Calculated properties

compound	symmetry	case	theory	density of states within about 0.4 eV of the Fermi level [states/eV per atom]
LaRhAl5	P4/mmm	Ga substituting for Al (3-fold site), 1 in 20	r2SCAN+SOC	0.272
CuPd₇Ag₁₀	Cm	pair arrangement: intermediate	HISS	0.204
MgPtPdGe	F-43m	neutral Ge vacancy, 32-atom cell	r²SCAN	0.427
Hf₂Nb₂In	I4/mmm	silver-on-indium substitution (Ag(In)), 1-in-5 replacement	LDA	0.931
Mg₂Rh₅GaB₂	P4/mbm	-	PBEsol	0.286
Mo2S2TeSe	Imm2	-	HSE06	0.393
Ba₃Sr₂Ca	Cmmm	neutral interstitial oxygen atom (Oᵢ), 24 atoms/cell	HSE06	1.184
Sc₅Se₄	I4/m	phosphorus-on-selenium substitution (P(Se)), 1-in-12 replacement	HISS	0.608
PtPdIn	C2/m	neutral missing platinum atom (v(Pt)) (next to 4 In, 6 Pd and 2 Pt), 36 atoms/cell	HSE12	0.226
Hf₂Ti₄In₃	C2/m	neutral interstitial oxygen atom (Oᵢ), 27 atoms/cell	HSE06	0.525
Zr₄CO	Pnc2	neutral missing zirconium atom (v(Zr)) (next to 1 C and 2 O), 24 atoms/cell	r2SCAN+SOC	0.671
HfMoSi	P31m	tantalum-on-molybdenum substitution (Ta(Mo)), 1-in-9 replacement	HSE06	0.572
Zr2RuGa8	P4/mmm	-	PBEsol	0.373
Mo₄GaGeC₂	P6̄m2	antimony-on-germanium substitution (Sb(Ge)), 1-in-4 replacement	HSE06	0.441
Ca3Zn2Ga9	C2/m	-	SG4	0.337
HfIr₆Si₄	P6̄m2	-	optPBE-vdW	0.388